DFT results

| compound | system | theory | remark | result |
|---|---|---|---|---|
| intermediate in the aqueous oxidation of the Si-Si bond of SiF3-SiH2CH3 (a cluster model of carbon-doped silicon) by H2O2 | 3 further explicit waters, etchant at 1 mol/L, multistep oxidation; at this point: adduct | ωB97M-V/SMD//B3LYP-D4 | - | Si-Si WBO (bond to leaving group) 0.86; central Si atomic charge (IAO) 1.63 e; IAO charge on the leaving Si 0.52 e; WBI of the newly formed Si–O bond 0.50 |
| the first transition state in the aqueous cleavage of the Si-Si bond of Si(SiH3)2F-SiH3 (a cluster model of silicon) by OH⁻ with N(CH3)4⁺ | 3 further explicit waters, etchant at 1 mol/L, its parts already together, associative path; at this point: Si-O forms and H transfer | ωB97M-V/SMD//B3LYP-D4 | a structure keeps a stray imaginary mode | Si-Si WBO (bond to leaving group) 0.97; central Si atomic charge (IAO) 0.55 e; IAO charge on the leaving Si 0.38 e; Wiberg index for the partially formed Si-O bond 0.20 |
| TS2 for aqueous F⁻ cleavage of the Si-Si bond of Si(OH)3-SiH2F (silicon cluster model) | 3 further explicit waters, etchant at 1 mol/L, associative path; at this point: Si-Si breaks and H transfer | ωB97M-V/SMD//B3LYP-D4 | - | Si-Si WBO (bond to leaving group) 0.20; central Si atomic charge (IAO) 1.93 e; IAO charge on the leaving Si 0.27 e |
| transition state in the aqueous oxidation of the Si-Si bond of SiH2(SiH3)-SiH3 (a cluster model of silicon) by H2O2 with HCl | 3 further explicit waters, etchant at 1 mol/L, its parts already together, one-step oxidation; at this point: 2 Si-O bonds form, Si-Si breaks, O-O breaks and 2 H transfers | ωB97M-V/SMD//B3LYP-D4 | - | Si-Si WBO (bond to leaving group) 0.82; central Si atomic charge (IAO) 0.17 e; IAO charge on the leaving Si 0.57 e; Wiberg index for the partially formed Si-O bond 0.12 |